DFT (PBEsol) predicts that Ta2IrCo3 in R-3m (remark: without LO-TO splitting) has a highest zone-center phonon of 364 cm-1. HISS predicts that WMoIrCo in Pmmm (under biaxial strain of +2.4% in the (001) plane) (remark: without LO-TO splitting) has a highest zone-center phonon of 227 cm-1. DFT (PBEsol) predicts that Mg2CdZnTe4 in P-4m2 (at 3 GPa) (remark: without LO-TO splitting) has a highest zone-center phonon of 309 cm-1. MACE-MPA-0 (machine-learned potential) predicts that MgNbZn2 in Fm-3m (remark: without LO-TO splitting) has a highest zone-center phonon of 271 cm-1.